Computed values

When Ta5Pd (P4/mmm) is calculated with revTPSS, the DOS within ~0.2 eV of EF is 0.983 states/eV per atom.

When orthorhombic KNa4Cl5 (Immm, #71) is calculated with HSE06, the mean atomic volume is 24.6 Å³/atom.

We ran r2SCAN on CH5NSe2 (Pc) (at 4 GPa) and found that its calculated direct gap Eg,dir is 0.997 eV.

We ran PET-MAD-S 1.6+D3(BJ) (machine-learned potential) on triclinic Li2HPS4 (P1, #1) (-2% uniaxial deformation along [100]) and found that its strain energy Es is 0.513 meV per atom and its uniaxial stress (tension positive) is -0.428 GPa.

When monoclinic C6H14O5 (C2, #5) (at 3 gigapascals) is calculated with r2SCAN+D3(BJ), the maximum first-shell H–neighbour separation r_max is 1.100 Å and the dilatation ΔV/V is -10.89 %.

When VNi (Pm-3m) is calculated with HSE06, the DOS within ~0.2 eV of EF is 0.388 states/eV per atom, the spin polarization near EF is 95.05 % and the max. atomic spin moment ms is 1.799 μB.

When tetragonal Hg4SSe2Te (P-4m2, #115) is calculated with LDA, the calculated electronic band gap is 0.00 eV.

We ran r2SCAN on trigonal Cd2Hg3ZnS6 (P3m1, #156) and found that its CBM effective mass is 0.09 m₀.

When Pt7Al (Fm-3m) is calculated with PET-OMAD-S (machine-learned potential) (remark: without LO-TO splitting), the ω_max(Γ) is 207 1/cm.

When NbCu2Al (P4/mmm) is calculated with AM05, the mean atomic volume is 13.5 Å³/atom.

We ran HSE06 on TaWSi3C5 (P3m1) and found that its calculated electronic band gap is 0.00 eV.

When orthorhombic Ga5NAs4 (Imm2, #44) is calculated with PET-OMat-S (machine-learned potential), the ΔHf is -0.24 eV atom⁻¹.

When Rb2CdGeSe4 (I-4) is calculated with MS-B86bl, the calculated direct gap Eg,dir is 1.990 eV.

When Ta5Hf4Ni (P4/mmm) is calculated with PBEsol, the mean atomic volume is 18.4 Å³/atom.

When hexagonal KScS2 (P6_3/mmc, #194) is calculated with mTASK, the calculated direct gap Eg,dir is 3.873 eV.

We ran mBJ on trigonal BaSr2Ti3O9 (P-3m1, #164) (biaxially strained by +0.8% in the (0001) plane) and found that its hole effective mass (harmonic mean over directions) is 1.367 m₀.

We ran HSE06 on trigonal InAl3AsSb3 (P3m1, #156) and found that its calculated electronic band gap is 0.92 eV.

When cubic Rh7Ag (Fm-3m, #225) (biaxially strained by -1.2% in the (001) plane) is calculated with HSEsol, the calculated electronic band gap is 0.00 eV.

When triclinic Cd2Hg2Te3S (P1, #1) is calculated with HSE06, the calculated direct gap Eg,dir is 0.713 eV.

When cubic CaHfPb2O6 (F-43m, #216) is calculated with HSE06+BSE, the 589 nm reflectivity is 16.54 % and the index of refraction at 589 nm is 2.371.

We ran GW (G0W0@PBE) on monoclinic SnGe3Se3Te (Pm, #6) and found that its calculated electronic band gap is 0.80 eV.

We ran evGW@r2SCAN on monoclinic AuCl3 (P2_1/c, #14) (+4.5% [001]/[010] shear strain) and found that its calculated direct gap Eg,dir is 4.018 eV and its median energy of optical transitions is 9.097 eV.

When Co5NiSn6 (Cmmm) is calculated with SOGGA11 (remark: doubtful: it includes the strain energy of another functional's geometry), the ΔHf is 0.02 eV atom⁻¹.

We ran HSE06 on Ga3AlP2SbAs (P1) (at 4 GPa) and found that its length of lattice vector a is 7.591 Å, its b lattice parameter is 7.603 Å, its lattice parameter c is 7.900 Å, its ρ is 4.687 g cm⁻³, its avg. NN distance rNN is 2.375 Å and its min. P–1NN distance is 2.324 Å.